Formula & System & Functional & Remark & Binding energy E$_{b}$ of the oxygen 1s level with respect to the vacuum level of the surface without adsorbates (calibrated to one measured line) [eV] & O 1s binding energy shift relative to the substrate peak [eV] & Initial-state part of BE(O 1s) − BE(substrate O 1s) [eV] & Relaxation contribution to the O 1s chemical shift with respect to the substrate peak [eV] \\
\hline
α-cristobalite SiO2(101) with 4.9 single silanols per nm² & O atom (in C4H10AlO4; bonded to C and Al; accepting an H bond from O) of the adsorbed product of the step O-AlMe(OiPr)* + O3 → O-Al(OiPr)(CH2-OOOH)* (earlier: AlMe2(OiPr) monomer binds at O-H and loses Me as CH4), coverage 0.61 per nm² & r²SCAN ΔSCF on r²SCAN+rVV10 geometries & its lab check passed, but had no case like this; the product may have lower forms & 536.91 & -1.06 & -0.83 & -0.23 \\